Computed values

## Ti₆InSb (Amm2)
DFT-r2SCAN results
ρλ along the worst axis: 64.1 ×10⁻¹⁶ Ω m²

## ErCrB₄ (Pbam)
DFT-r2SCAN results
ρλ along the worst axis: 315 ×10⁻¹⁶ Ω m²

## Lu (P63/mmc)
DFT-r2SCAN results
ρλ along the worst axis: 19.0 ×10⁻¹⁶ Ω m²
transport spin polarisation: -2 %

## Cr₂CoB₂ (P4/mbm)
DFT-r2SCAN results
ρλ along the worst axis: 19.2 ×10⁻¹⁶ Ω m²
transport spin polarisation: -11 %

## CaHf₂Pd₉ (P4/mmm)
DFT-r2SCAN results
ρλ along the worst axis: 28.4 ×10⁻¹⁶ Ω m²

## MoIr2Pt (Ama2)
DFT-r2SCAN results
ρλ along the worst axis: 18.5 ×10⁻¹⁶ Ω m²

## Sc₄Co₂NiGa (R-3m)
DFT-r2SCAN results
ρλ along the worst axis: 23.9 ×10⁻¹⁶ Ω m²
transport spin polarisation: 63 %

## Ca₃Pt₃CuAs₄ (Pmmm)
DFT-r2SCAN results
ρλ along the worst axis: 32.9 ×10⁻¹⁶ Ω m²

## Sr3PdAu3 (C2/m)
DFT-r2SCAN results
ρλ along the worst axis: 36.7 ×10⁻¹⁶ Ω m²

## MoNi9Ga2 (P4/mmm)
DFT-r2SCAN results
ρλ along the worst axis: 47.2 ×10⁻¹⁶ Ω m²

## Nb₂MnRu (P4/mmm)
DFT-r2SCAN results
ρλ along the worst axis: 17.7 ×10⁻¹⁶ Ω m²

## Ca₂Ag₉In (R-3m)
DFT-r2SCAN results
ρλ along the worst axis: 17.4 ×10⁻¹⁶ Ω m²